Compound; Symmetry; System; Functional; Remark; Result
beta-Si3N4; P63/m; Tc on Si's site, net spin 0 μB at charge -3 and 1 μB at charge -4, in a metastable form at charge -4; HSE06; "one charge is never the lowest (negative U); an unsure charge correction; such values missed their lab check"; "lattice relaxation energy in charge state -3, starting from the relaxed structure of charge state -4 1.22 eV; Huang-Rhys parameter for charge state -3, from the relaxed geometry of charge state -4 29; ħΩ (charge -3, -3/-4 configuration coordinate) 37 meV; lattice relaxation energy in charge state -4, starting from the relaxed structure of charge state -3 0.96 eV; Huang-Rhys parameter for charge state -4, from the relaxed geometry of charge state -3 24; ħΩ (charge -4, -3/-4 configuration coordinate) 34 meV"
H-terminated Si0.5Ge0.5(100)-(2×1), one H per dimer atom, with added O at 0.8 nm⁻²; -; recoil ejection of SiH from the surface, kick along the outward normal to the group SiH as a whole, which has 1 Si-Si, 1 Si-Ge and 1 Si-O bonds to the surface and whose Si lies 1.38 Å below the highest atom, 1.22 nm² cell at 0 K; r²SCAN molecular dynamics; not checked against measurements; "minimum recoil energy for ejection 11.5 eV; threshold recoil energy divided by the unrelaxed removal energy 1.40"
interstitial hydrogen near the interface between nitrided SiO2 and 4H-SiC(11-20); -; 1.4 Å into the amorphous SiO2 from interface 1, bonded to 1 N at charge +1, bonded to 1 Si at charge -1; HSE06; "one site in one model; a metastable level; the H stays a proton, with its electrons on the stack's own atoms; this method missed its lab check"; "ε(0/-1) − E_VBM, 4H-SiC 1.75 eV; E_CBM − ε(0/-1) in 4H-SiC 1.38 eV; ε(0/-1) − E_VBM, a-SiO2 4.29 eV; thermodynamic transition level (0/-1), energy below the conduction band minimum of amorphous SiO2 3.18 eV"
substitutional nitrogen (N_O) with additional hydrogen near the a-Al2O3/a-InGaZn4O7 heterointerface; -; 0.3 Å into the amorphous Al2O3 from interface 1; HSE06; "one site in one model; a metastable level; includes a wider rearrangement of the stack; an unsure charge correction; this method missed its lab check"; ε(+6/+5) − E_VBM, a-InGaZn4O7 1.06 eV
monoclinic ZrO2; P21/c; Sc on Zr's site next to a vacancy of O, in its lowest form at each charge; HSE06; "the supercell may bias an open shell's anisotropy; its two charges lie on unlike sites or axes; not checked against measurements"; "(+1/0) charge transition level above the VBM at -1.5% hydrostatic volume change 4.021 eV; (+1/0) charge transition level above the VBM at +1.5% hydrostatic volume change 4.047 eV; (+1/0) charge transition level above the VBM at -2% biaxial strain in the (001) plane 4.107 eV; (+1/0) charge transition level above the VBM at +2% biaxial strain in the (001) plane 4.021 eV; (+1/0) charge transition level above the VBM at -1% strain under uniaxial stress along [100] 4.048 eV; (+1/0) charge transition level above the VBM at +1% strain under uniaxial stress along [100] 4.006 eV"
the reaction HI* → H* + I* on Ir(111) precovered with 7.8 CO per nm²; -; 1.03 nm² cell; r²SCAN+rVV10//rev-vdW-DF2; "the same calculation in rev-vdW-DF2 missed its lab check on clean surfaces' barriers; the layer rearranges into a higher form than its reference, and a lower one may exist; any barrier to entering the layer is left out; the saddle is mainly another motion than the bond's breaking"; Ea,app (from the gas-phase reactant) -0.47 eV
Ga2O3 with an amorphous structure; -; O atom (bonded to 3 Ga at 1.86 to 1.98 Å), defect-free, quenched sample 6; LAK on r²SCAN geometries; "such values missed their lab check; a learned potential made the glass"; oxygen-17 quadrupolar coupling C_Q 5.39 MHz
Ru; P6_3/mmc, #194; ordered alloy formed by replacing 1 out of every 16 Ru atoms with Mg, neutral Ru15Mg cell of symmetry P-6m2, in tension along [0001], other stresses relaxed; r2SCAN; run without spin, though a magnetic state lies lower at the highest stress; "transverse strain along [2-1-10] at 15% tensile strain -2.8 %; transverse strain along [2-1-10] at 17.5% tensile strain -3.2 %; transverse strain along [2-1-10] at 20% tensile strain -3.6 %"
amorphous-phase InGaZnO4; -; reaction In-O + H2 → In-H + H-O of one molecule with one In-O bond, mean over 3 typical bonds; rev-vdW-DF2 on r²SCAN+rVV10 geometries; "the same calculation in r2SCAN+rVV10 missed its lab check on reaction energies; a learned potential made the glass; the search is unsure in glasses with a metal; reducing the cations instead may be far more favourable"; energy change on reaction, starting from the free gas and the gas-free glass (negative when favoured) 1.22 eV
amorphous In-Ga-Zn oxide (In:Ga:Zn = 5:1:6); -; "O atom (bonded to 1 In and 3 Zn; 3.10 Å from the defect) at an O vacancy (charge 0; the missing O was bonded to 1 In and 2 Zn; nearest metals In at 1.3 Å, Zn at 1.7 Å, Zn at 2.7 Å, Zn at 2.8 Å and Zn at 3.2 Å)"; r2SCAN; "not checked against measurements; a learned potential made the glass; includes a lasting rearrangement of the glass; with the core hole its sign may differ"; "O 1s XPS binding energy shift (initial-state approximation) referenced to the mean of all O sites in the defect-free film -0.18 eV; defect-induced initial-state shift in the O 1s binding energy of the same atom 0.04 eV"
α-AlF3(01-12), six-coordinated site; -; ligand transfer F* + SiCl(CH3)3 → Cl* + SiF(CH3)3, which hands Cl to a top Al atom (originally bonded to 6 F), 1.92 nm² cell; r²SCAN+rVV10; -; "ZPVE correction to the activation barrier from the adsorbed state -0.04 eV; zero-point energy correction to the transition-state energy, relative to the separated reactants -0.03 eV; ΔZPE_ads (before reaction) 0.01 eV"
Cr segregated at the Σ5 (210)[001] symmetric tilt grain boundary in fcc Cu; -; substituting on the most compressed Cu site, one solute atom per 0.86 nm²; r2SCAN; this method missed its lab check; segregation energy ΔE_seg from a bulk Cu substitutional site (negative if bound) 0.05 eV